Computed values

Formula & Symmetry & Theory & Result \\
\hline
yttrium aluminum telluride Y$_{6}$AlTe$_{2}$ & P$\bar{6}$2m & hybrid DFT (HSE06) & N(E) within ~0.2 eV of E$_{F}$ 1.025 states/eV per atom \\
CsKSiH6 & F-43m & PBEsol+D3(BJ) & electron effective mass 0.45 m0 \\